First-principles data

DFT (r2SCAN) run on La2CuZn16 (space group R3m) finished: volume = 16.1 Å³/atom
DFT (r2SCAN) run on CaAg2Sn3 (space group Immm) finished: mean Bader basin volume (Ca) = 14.8 Å³, mean Bader basin volume (Ag) = 23.7 Å³, mean Bader basin volume (Sn) = 28.1 Å³
DFT (r2SCAN) run on PtCu4Au4 (space group I4/mmm) finished: mean Bader basin volume (Pt) = 17.6 Å³, mean Bader basin volume (Cu) = 11.1 Å³, mean Bader basin volume (Au) = 17.7 Å³
DFT (r2SCAN) run on Fe4Co (space group C2/m) finished: mean Bader basin volume (Fe) = 11.4 Å³, mean Bader basin volume (Co) = 11.8 Å³
r²SCAN+U run on Sr16Mn8O29 (space group P1) finished: electron mass (along [111]) = 0.86 m_e, electron mass (at 17° from a) = 22 m_e
hybrid DFT (HSE06) run on AgMn7O12 (space group Im-3) finished: calculated band gap = 0.00 eV
hybrid DFT (HSE06) run on Ba2VS4 (space group P21/m) finished: sizes of the largest moments within atomic spheres (V) = 0.88 μB
hybrid DFT (HSE06) run on Pd2VO6 (space group P42/mnm) finished: calculated least direct gap = 1.42 eV